Computed values

amorphous HfO2 with 6.7 OH per nm², Cl atom (in Cl3Ge; bonded to Ge; one of 3 alike) of reacted GeCl4 (split into Cl3Ge (on O) and Cl (on Hf)), coverage 0.84 per nm² / r2SCAN ΔSCF on r2SCAN+rVV10 geometries (remark: its lab check passed, but had no case like this; one small patch, and a learned potential made the glass; other products may be lower) / EB(Cl 2p3/2) (adsorbate-free surface E_vac = 0, calibrated to one experimental line): 204.67 eV
hydroxylated α-Al2O3(0001), with 15.3 bridging OH per nm², Cl atom (in Cl2Zr; bonded to Zr; one of 2 alike) of the adsorbed product of the step O-H* + O-ZrCl3* → (O)2ZrCl2* + HCl (earlier: ZrCl4 binds at O-H and loses Cl as HCl), coverage 0.73 per nm² / r2SCAN ΔSCF on r2SCAN+rVV10 geometries (remark: its lab check passed, but had no case like this; the product may have lower forms) / EB(Cl 2p3/2) (adsorbate-free surface E_vac = 0, calibrated to one experimental line): 202.58 eV
α-cristobalite SiO2(101) with 4.9 Cl per nm², surface Cl atom (bonded to Ga of the adsorbate; 0.7 Å above the adsorbate-free surface's top heavy atom) beside reacted GaMe3 (split into C2H6ClGa (with Cl from the slab, with no bond to the surface) and CH3 (on Si)), coverage 0.61 per nm² / PBEsol ΔSCF on r2SCAN+rVV10 geometries (remark: its lab check passed, but had no case like this; other products may be lower) / EB(Cl 2p3/2) (adsorbate-free surface E_vac = 0, calibrated to one experimental line): 204.12 eV
clean (101) face of TiO₂ in the anatase structure, Cl atom (bonded to Hf, and to Ti of the surface; one of 3 alike) of intact adsorbed HfCl4, coverage = 0.86/nm2 / HSE06 ΔSCF on r2SCAN+rVV10 geometries (remark: its lab check passed, but had no case like this) / EB(Cl 2p3/2) (adsorbate-free surface E_vac = 0, calibrated to one experimental line): 203.91 eV